r²SCAN+rVV10 run on NaAlSe₂ in I4̄2d, #122 finished: ε(0) = 8
r2SCAN run on Na₂Sr₂Hg in P4/nmm, #129 finished: net magnetic moment μ = 0.0 μB/atom
r²SCAN+rVV10 run on RbNbS3 in P63mc finished: formation energy per atom = -1.3 eV per atom
at 0 K, the Pockels tensor run on K₃NbWO₇ in P2₁/m, #11 finished: largest clamped electro-optic coefficient = 0.00 pm/V, best-direction ratio of clamped n³r to the dielectric constant along the field = 0.00 pm/V, maximum clamped electro-optic figure of merit n³r = 0.00 pm/V
time-dependent LDA run on TcIr₂ in Cmcm, #63 finished: position of the main maximum of −Im(1/ε) in TD-DFT = 31.6 eV
anisotropic Eliashberg theory in PBEsol run on ThSnSe in P4/nmm finished: Tc (aniso. Eliashberg) = 0.0 K
HSE06 run on TlCuHfTe₃ in Cmcm, #63 finished: calculated Eg^dir = 0.48 eV
r2SCAN run on LaRu₂Ge₂ in I4/mmm, #139 finished: cell volume per atom = 19 Å^3/atom
r2SCAN run on Na₂₄BeTe₇F₁₂ in P4̄3m, #215 finished: volumetric mass density = 3.39 g/cc, energy relative to competing phases = 7 meV atom⁻¹, cohesive energy of the solid = 3.40 eV per atom
PET-OMAD, anharmonic (SCPH), static frequency at 300 K (on a structure that the potential relaxed and DFT didn't) run on ordered Cs₀.₂₅Rb₀.₂₅Na₀.₅O in P3̄m1, #164, temperature: 300 finished: static frequency of the lowest Γ-point optical phonon at 300 K from SCPH with a machine-learned potential = 49 cm^-1
HSE06 run on Tl2CuScCl6 in Fm-3m finished: calculated E_gap = 3.5 eV
r2SCAN run on Ce₂BiN₂ in I4/mmm, #139 finished: net magnetic moment μ = 0.0 μB/atom
PBEsol run on Li3IrAl2 in P-3m1 finished: logarithmic average phonon frequency ω_log = 17.5 meV, clean-limit London penetration depth = 43 nm, coherence length ξ of the defect-free superconductor = 335 nm, superconducting gap variation over the Fermi surface = 42 %, λ⟨ω²⟩ = 363 meV²
r²SCAN, of the electrons alone, at long wavelengths run on CsLiHf₂S₅ in Cmcm, #63 finished: double refraction = 0.591, RI = 2.343
r²SCAN+rVV10 run on CuMg₂SbS₄ in R3m, #160 finished: ε(0) = 37
a calculation of effective masses (r²SCAN on HSE06's structure, without spin-orbit coupling) run on Mg₂ZnO₃ in P3̄m1, #164 finished: smallest principal effective mass of holes = 2.14 mₑ, mh* along the heaviest direction = 6.09 mₑ, energy separation between the highest and second-highest valence bands at the VBM k-point = 0.00 eV, smallest vertical gap to the next band up among states near the conduction band edge = 3.25 eV, minimum energy spacing between the highest and second-highest valence bands near the band edge = 0.00 eV